Computed values

According to PBEsol+D3, neutral Vac$_{Rb}$ in CsRbCd$_{2}$P$_{2}$ (P-3m1) (24-atom supercell, referenced to the pure elements) (remark: doubtful: it includes the strain energy of another functional's geometry) has a formation enthalpy of 2.66 eV.
According to r2SCAN, the (001) surface of CaRhSn2 (Cmcm) (3.7 Å film) has an average nearest-neighbour interatomic distance of 2.713 Å, a separation of the film's two opposite outermost atomic planes of 2.983 Å and a shortest interatomic distance of 2.666 Å.
At the HSE06 level, In substituting for Hg (site 2 of 2) in CdHg4Te5 (Cm) (1 in 12) (remark: doubtful) shows a substitutional energy of 0.11 eV.
According to r2SCAN, neutral Vac$_{I}$ in Ba$_{2}$CN$_{2}$BrI (Cm) (28-atom host supercell) has a total magnetic moment per cell of 1.002 μ_B and a highest spin moment of any atom of 0.020 μ_B.
According to HSE06, the (010) surface of Ti$_{3}$Se$_{4}$ (C2/m) (5.2 Å thick film) has an ionization potential (IP) of 4.74 eV.
According to PBEsol, Bi$_{Nb}$ (next to 5 Au and 9 Nb) in Nb$_{3}$Au$_{2}$ (I4/mmm) (sublattice concentration 1/15) has a density of electronic states g(E) within roughly 0.4 eV on either side of the Fermi level of 0.671 states/eV per atom.
According to r2SCAN, Au$_{Pt}$ (12-fold site) in Ti$_{5}$Pt$_{3}$ (P-4m2) (sublattice concentration 1/12) has a density of electronic states g(E) within roughly 0.4 eV on either side of the Fermi level of 0.796 states/eV per atom.
At the LDA level, neutral S$_{W}$ (site 1 of 2) in TaW$_{2}$MoS$_{8}$ (P1) (24-atom host supercell) shows a density of electronic states g(E) within roughly 0.4 eV on either side of the Fermi level of 0.187 states/eV per atom.
According to TM, the (11-20) surface of MoCoNi (P3m1) (5.2 Å thick film) has a density of electronic states g(E) within roughly 0.2 eV on either side of the Fermi level of 1.176 states/eV per atom, a spin polarization around the Fermi energy of -34.81 % and a highest spin moment of any atom of 1.565 μ_B.
According to LDA, neutral Vac$_{Si}$ (4-fold site) in Ta$_{2}$RuNiSi$_{2}$ (R3m) (24-atom supercell, referenced to the pure elements) (remark: doubtful: it includes the strain energy of another functional's geometry) has a formation enthalpy of 4.83 eV.
According to PBEsol, Cl$_{S}$ (site 1 of 2) in Cu$_{2}$CdSiS$_{3}$Se (Cm) (sublattice concentration 1/12) (remark: doubtful) has a substitutional energy of 1.44 eV.
According to vdW-DF2, W$_{Mo}$ (site 3 of 3) in Mo$_{3}$Rh$_{5}$ (Amm2) (sublattice concentration 1/12) has a density of electronic states g(E) within roughly 0.4 eV on either side of the Fermi level of 0.818 states/eV per atom.
According to mBEEF, a free-standing 2D crystal of In$_{3}$Ga$_{3}$SeTe$_{5}$ (Cm) (2L) (remark: doubtful) has an electron affinity of 3.85 eV.
According to OFR2, neutral Vac$_{Co}$ in CoAl$_{3}$ (P6$_{3}$/mmc) (supercell of 32 atoms, under aluminum-rich conditions) (remark: doubtful: it includes the strain energy of another functional's geometry) has a formation enthalpy of 1.37 eV.
At the HSE06 level, neutral Vac$_{Sc}$ in Sc$_{2}$Co$_{6}$B (Fm-3m) (36-atom supercell, referenced to the pure elements) (remark: doubtful: it includes the strain energy of another functional's geometry) shows a formation enthalpy of -7.60 eV.
According to PBEsol, a film, in (101) orientation, of HfTiSi (ca. 10 Å thick, in the ordered crystal's own setting, outermost Ti sites occupied by V) has a total magnetic moment per atom of 0.19 Bohr magnetons per atom.
According to r2SCAN, Pd substituting for Ni (4-fold site) in Ca2Ni3GaSi4 (C222) (1 in 9) has a density of electronic states g(E) within roughly 0.4 eV on either side of the Fermi level of 0.365 states/eV per atom.
According to PBEsol, a film, in (110) orientation, of MnBiO$_{4}$ (ca. 8 Å thick, in the ordered crystal's own setting, outermost O sites occupied by Se) has a density of electronic states g(E) within roughly 0.2 eV on either side of the Fermi level of 0.348 states/eV per atom, a spin polarization around the Fermi energy of 93.89 % and a highest spin moment of any atom of 2.811 μ_B.
At the MS1 level, In$_{2}$GaNSb$_{2}$ (P3m1) (remark: doubtful: it includes the strain energy of another functional's geometry) shows a formation energy from the elements of 0.22 eV/atom.
According to LDA, the (110) surface of Ir$_{2}$CuZn (P4mm) (7.7 Å thick film) has a density of electronic states g(E) within roughly 0.2 eV on either side of the Fermi level of 0.728 states/eV per atom.
At the PBEsol level, the (110) surface of LaSb (P4/mmm) (14.6 Å film) shows an E$_{surf}$ of 0.76 J/m2.
According to HISS, the (10-10) surface of Ca$_{2}$Mg$_{3}$Ag (P6$_{3}$/mmc) (15.8 Å thick film) has a theoretical electronic band gap of 0.00 eV.
At the r2SCAN level, Sc3Au2AlZn3 (Cm) shows a volume of 17.7 A^3/atom.
According to r2SCAN, the (010) surface of CaWO4 (P2/c) (11.5 Å film) has an ionization potential (IP) of 7.73 eV.